r2SCAN+rVV10 gives SrCa₂AgN (space group P4/mmm, #123) a perceptual lightness L* of 54, a CIELAB a* of -1, a CIELAB yellow-blue coordinate b* of -18 and a chroma in the CIE L*a*b* colour space of 18.
r2SCAN meta-GGA gives Na₄AuSn (space group Fmmm, #69) a perceptual lightness L* of 72, a CIELAB a* of 3, a CIELAB yellow-blue coordinate b* of -16 and a chroma in the CIE L*a*b* colour space of 16.
r2SCAN meta-GGA predicts that anti-ThCr2Si2-type Ho₂BiO₂ has a perceptual lightness L* of 72, a CIELAB a* of 18, a CIELAB yellow-blue coordinate b* of 47 and a chroma in the CIE L*a*b* colour space of 51.
r2SCAN meta-GGA gives ordered Hf₀.₇₅Ti₀.₂₅C (space group Pm3̄m, #221) a perceptual lightness L* of 72, a CIELAB a* of 0.00, a CIELAB yellow-blue coordinate b* of 1 and a chroma in the CIE L*a*b* colour space of 1.